According to r2SCAN meta-GGA, a neutral Zr vacancy in ZrOs2 (P63/mmc) (36-atom cell, Os-rich) (remark: doubtful: it includes the strain energy of another functional's geometry) has a formation energy E_f of 2.8 eV.
According to WC, VFePd3Ni3 (P-4m2) has an electronic density of states near the Fermi level (within about 0.4 eV) of 0.975 states/eV per atom, a DOS spin polarization near EF of -15.28 % and a max. atomic spin moment ms of 3.123 μ_B.
According to r2SCAN meta-GGA, the (010) facet of AuCa3 (Pnma) (14.6 Å thick) has a work function Φ of 2.7 eV.
According to r2SCAN meta-GGA, a P_N^× center (site 1 of 5) in Al3Ga3N5P (P3m1) (36-atom cell, chemical potentials of the pure elements) has a formation energy E_f of 2.8 eV.
According to r2SCAN meta-GGA, a Sr_Y center in tetragonal YOCl (P4/nmm) (1/8 substitution) has a lattice constant a of 3.892 Å, a c-axis lattice parameter of 6.864 Å, a ⟨dNN⟩ (dopant site, 4-fold coordination) of 2.495 Å and a relative variation of the volume per atom of 2.532 %.
At the r2SCAN meta-GGA level, NbTi4N5 (I4/m) shows an electronic density of states near the Fermi level (within about 0.2 eV) of 0.377 states/eV per atom.
At the SevenNet-l3i5 (machine-learned potential) level, the (11-20) facet of CrLiPBr (P3m1) (7.0 Å thick) shows a surface energy per unit area of 0.6 J/m2.
According to GGA-PBE, Ga5Sb3PAs (P1) has a ρ_calc of 5.119 g/cm³, a ⟨dNN⟩ of 2.506 Å, a lattice constant a of 5.975 Å, a lattice parameter b of 7.297 Å, a c-axis lattice parameter of 7.322 Å and an avg. distance from P to its 4 NNs of 2.417 Å.
At the SevenNet-l3i5 (machine-learned potential) level, the (0001) facet of SnO2 (P3_221) (6.4 Å thick) shows a surface energy per unit area of 0.7 J/m2.
At the GGA-PBE level, the (100) facet of Y2La4O9 (C2/m) (13.5 Å thick) shows a conduction band minimum below the vacuum level of 2.2 eV.
At the GGA-PBE level, a neutral Ge vacancy in Co4GeSi3 (R3) (32-atom cell, from the pure elements) shows a formation energy E_f of 1.7 eV.
At the GGA-PBEsol level, AlCd2Ca2As (P-6) shows a lattice constant a of 7.440 Å and a c-axis lattice parameter of 8.677 Å.
At the PBE0@PBE level, the (0001) surface of CO2 (P3121) (7.7 Å film) shows an E_vac − E_VBM of 11.0 eV.
According to GGA-PBEsol, CoNi2Si6 (P-3m1) has a cell volume per atom of 13 Å³/atom.
At the MACE-MPA-0 (machine-learned potential) level, a Se_Te^× center (site 2 of 4) in Zn3SeTe2 (P3m1) (36-atom cell, chemical potentials of the pure elements) shows a formation energy E_f of -0.4 eV.
According to revPBE+D3(BJ), the (11-20) surface of In2GaAl2P5 (R3m) (6.0 Å film) has a theoretical Eg^dir of 0.723 eV.
According to r2SCAN meta-GGA, a sheet of TiSnW2S4Se4 has an electronic density of states near the Fermi level (within about 0.4 eV) of 0.297 states/eV per atom.
At the GGA-PBEsol level, InNd3N (Pm-3m) shows a theoretical energy band gap of 0.0 eV.
According to r2SCAN meta-GGA, an Al_Si center (next to 4 Ge) in Si3CGe2 (I-4m2) (16.7% Al doping) (remark: doubtful) has an electronic density of states near the Fermi level (within about 0.4 eV) of 0.181 states/eV per atom.
At the r2SCAN meta-GGA level, B substituting for C in zinc-blende GeC (F-43m) (1 in 16) shows a ΔE_sub of 1.0 eV.
At the GGA-PBE level, PdNiSi (F-43m) shows an electronic density of states near the Fermi level (within about 0.2 eV) of 0.656 states/eV per atom and a mean Fermi speed of 4.733 10⁵ m/s.
According to GGA-PBEsol, the (100) surface of Pt2GeSi (Pmn21) (7.3 Å film) has an electronic density of states near the Fermi level (within about 0.2 eV) of 0.404 states/eV per atom.
According to GGA-PBE, MoW2NbS8 (Cm) has an electronic density of states near the Fermi level (within about 0.4 eV) of 0.224 states/eV per atom.
At the SCAN level, a V_Ba^× center in Al4Ba (I4/mmm) (25-atom simulation cell, +1.5% equibiaxial strain parallel to (001)) shows an electronic density of states near the Fermi level (within about 0.4 eV) of 0.288 states/eV per atom.